Computed values

We ran one-shot HSE06 on r²SCAN+rVV10 orbitals and geometries on an isolated slab with 6 metal-atom layers built from bulk antipolar Pbca Hf0.5Zr0.5O2 in the (100) orientation (indexed on a 10.0 × 5.2 × 5.1 Å cell, Hf and Zr in alternate planes, with 1 × (O added as a peroxide) on each face per 27 Å² cell) (remark: not checked against measurements) and found that its surface energy σ (mean of both faces, relative to the crystal and free O2 at 0 K) is 2.00 J/m^2, its relative energy (references: bulk monoclinic P21/c and free O2, 0 K) is 608.1 meV per cation and its energy of the parent bulk crystal relative to the bulk monoclinic (P21/c) phase is 54.8 meV per cation. We ran GGA-PBEsol on the (7 11 9) face of TiN [Fm-3m, no. 225] (unreconstructed, vicinal to N-ended (111), second lowest-energy edge termination in PBEsol at midway chemical potentials, whose least coordinated atom is N with 2 neighbours, stoichiometric) (remark: not checked against measurements; may include a rearrangement that the flat terrace's cell can't make) and found that its surface energy σ (chemical potentials midway between the pure elements' limits) is 4.01 J/m^2. When Co (20-21) [P63/mmc, no. 194] (unreconstructed, terrace ending in a close pair of planes, vicinal to (10-11), second lowest-energy edge termination in PBEsol, whose least coordinated atom is Co with 6 neighbours) is calculated with LDA on rescaled PBEsol geometries (remark: not checked against measurements), the surface energy σ is 3.46 J/m^2. Experimentally, Co (Fm-3m) has a mean surface energy of 2.282 J/m² (high temperature, near melting point). We ran LDA on rescaled PBEsol geometries on Ni (354) [Fm-3m, no. 225] (unreconstructed, vicinal to (111)) (remark: not checked against measurements) and found that its surface energy σ is 2.80 J/m^2. Experimentally, Ni (Fm-3m) has a mean surface energy of 1.9 J/m² (solid-vapour, near melting point). When an unsupported 6-cation-layer HfO2 (110) slab cleaved from the tetragonal P42/nmc phase (indexed on a 3.6 × 3.6 × 5.2 Å cell, with 1 NH3 taken up on each face per 26 Å² cell) is calculated with r²SCAN+rVV10 (remark: not checked against measurements; it may have no barrier to the lower form; only metastable), the surface energy σ (mean of both faces, relative to the crystal and free NH3 at 0 K) is 1.41 J/m^2, the relative energy (references: bulk monoclinic P21/c and free NH3, 0 K) is 509.6 meV per cation and the energy relative to the most stable structure found for this film is 218 meV per cation. When a free-standing rutile (P42/mnm) TiO2(110) slab with 4 cation layers (2×1 cell, with 1 × (3 O replaced by 2 N) on each face per 38 Å² cell) is calculated with PBEsol on r²SCAN+rVV10 geometries (remark: not checked against measurements), the surface energy σ (mean of both faces, relative to the crystal and free NH3 and H2O at 0 K) is 2.37 J/m^2, the ΔE per 3 O → 2 N substitution (vs. bare film, NH3 in, H2O out, negative if favorable) is 4.420 eV and the abs(E_vac(top face) − E_vac(bottom face)) is 0.00 eV. When a free-standing (100) film of 6 cation layers cut from body-centred tetragonal (P42/mnm) AlN (indexed on a 5.3 × 5.3 × 3.1 Å cell, 2×1 cell, with 2 HF taken up on each face per 33 Å² cell) is calculated with PBEsol on r²SCAN+rVV10 geometries (remark: not checked against measurements), the surface energy σ (mean of both faces, relative to the crystal and free HF at 0 K) is -1.08 J/m^2, the excess energy over bulk wurtzite (space group P63mc) and isolated HF at 0 K is -106.4 meV per cation, the energy of the bulk phase the film was cut from, relative to bulk wurtzite (P63mc) is 76.8 meV per cation and the energy of adsorption on the initially bare film, per HF (negative when energetically favoured) is -2.827 eV. When C2/m β-Ga2O3 as a free-standing (010) film of 10 cation layers (indexed on a 12.2 × 3.0 × 5.8 Å cell, with 2 × (O replaced by 2 Cl) on each face per 69 Å² cell) is calculated with LDA on r²SCAN+rVV10 geometries (remark: not checked against measurements), the surface energy σ (mean of both faces, relative to the crystal and free HCl and H2O at 0 K) is 0.66 J/m^2, the energy relative to the bulk β (C2/m) phase and free HCl and H2O at 0 K is 141.9 meV per cation, the formation energy of the Cl-substituted slab from the clean slab and HCl with loss of H2O, per O replaced by 2 Cl (negative if favourable) is -2.072 eV and the abs(E_vac(top face) − E_vac(bottom face)) is 0.00 eV. We ran r²SCAN+rVV10 on a freestanding GeO2 thin film with (110) surfaces and 4 cation layers derived from the orthorhombic α-PbO2-type structure (Pbcn) (indexed on a 4.3 × 5.3 × 4.8 Å cell, with 2 HF taken up on each face per 33 Å² cell) (remark: not checked against measurements) and found that its surface energy σ (mean of both faces, relative to the crystal and free HF at 0 K) is -0.52 J/m^2, its formation energy from bulk rutile (P42/mnm) and free HF molecules at 0 K is -32.1 meV per cation, its bulk energy difference ΔE (parent crystal minus P42/mnm rutile) is 99.7 meV per cation and its energy of adsorption on the initially bare film, per HF (negative when energetically favoured) is -2.266 eV. When the (597) surface of CoSi2 (fluorite structure, unreconstructed, terrace ending in a whole Si-Co-Si layer, vicinal to (111), lowest-energy edge termination in PBEsol at midway chemical potentials, whose least coordinated atom is Si with 5 neighbours, with 1 more Si atom per period than the crystal and its terraces would have) is calculated with r²SCAN+rVV10 on rescaled PBEsol geometries (remark: not checked against measurements), the surface energy σ (chemical potentials midway between the pure elements' limits) is 2.15 J/m^2. When a free-standing (110)-cut slab of CaF₂-type CeO2 (Fm-3m) containing 8 cation planes (with 2 NH3 taken up on each face per 42 Å² cell) is calculated with r²SCAN+rVV10 (remark: not checked against measurements), the surface energy σ (mean of both faces, relative to the crystal and free NH3 at 0 K) is 0.79 J/m^2, the energy relative to bulk fluorite (cubic, Fm-3m) and molecular NH3 at 0 K is 256.5 meV per cation and the energy of adsorption on the initially bare film, per NH3 (negative when energetically favoured) is -0.839 eV. We ran r²SCAN on r²SCAN+rVV10 geometries on a freestanding (111)-oriented film of cubic ZrO2 (P-43m, 5 cation layers thick) (at -4.5% biaxial strain, bare, held to its symmetry) (remark: not checked against measurements; keeps its phase only while its symmetry is held) and found that its surface energy σ (mean of both faces, relative to the equally strained crystal) is 0.77 J/m^2, its ΔE vs. unstrained bulk m-phase (P21/c) is 426.1 meV per cation and its vacuum level offset ΔE_vac (positive polar face minus negative polar face) is 0.36 eV. When the 8-cation-layer free-standing (100) slab of NaCl-type ZnO (Fm-3m) (2×2 cell, with 2 HF taken up on each face per 36 Å² cell) is calculated with r²SCAN+rVV10 (remark: not checked against measurements), the surface energy σ (mean of both faces, relative to the crystal and free HF at 0 K) is -0.19 J/m^2, the excess energy over bulk wurtzite (space group P63mc) and isolated HF at 0 K is 120.7 meV per cation, the energy of the bulk phase the film was cut from, relative to bulk wurtzite (P63mc) is 148.0 meV per cation and the energy of adsorption on the initially bare film, per HF (negative when energetically favoured) is -1.445 eV. We ran r²SCAN on r²SCAN+rVV10 geometries on a free-standing (0001) film of hexagonal La2O3, space group P-3m1, 4 cation layers thick (indexed on a 3.9 × 3.9 × 6.1 Å cell, 2×2 cell, with 1 × (O replaced by 2 F) on each face per 53 Å² cell) (remark: not checked against measurements; it may have no barrier to the lower form; only metastable) and found that its surface energy σ (mean of both faces, relative to the crystal and free HF and H2O at 0 K) is 0.09 J/m^2, its energy relative to the bulk hexagonal (P-3m1) phase and free HF and H2O at 0 K is 36.4 meV per cation, its formation energy of the F-substituted slab from the clean slab and HF with loss of H2O, per O replaced by 2 F (negative if favourable) is -2.348 eV and its abs(E_vac(top face) − E_vac(bottom face)) is 0.07 eV. When a free-standing rutile (P42/mnm) SnO2(110) slab with 4 cation layers (2×1 cell, with 1 × (O replaced by 2 Cl) on each face per 43 Å² cell) is calculated with one-shot HSE06 on r²SCAN+rVV10 orbitals and geometries (remark: not checked against measurements), the surface energy σ (mean of both faces, relative to the crystal and free HCl and H2O at 0 K) is 0.44 J/m^2, the excess energy over bulk rutile (P42/mnm) and free HCl and H2O at 0 K is 149.0 meV per cation, the formation energy of the Cl-substituted slab from the clean slab and HCl with loss of H2O, per O replaced by 2 Cl (negative if favourable) is -2.068 eV and the ionisation energy change ΔIE from the bare film (bulk band-edge reference, two-face average) is 0.34 eV. When a free-standing (100) film of 8 cation layers cut from rock salt (Fm-3m) GaN (2×2 cell, with 2 H2O taken up on each face per 36 Å² cell) is calculated with r²SCAN+rVV10 (remark: this method missed its lab check; it may have no barrier to the lower form; only metastable), the surface energy σ (mean of both faces, relative to the crystal and free H2O at 0 K) is -1.18 J/m^2 and the energy of adsorption on the initially bare film, per H2O (negative when energetically favoured) is -2.863 eV.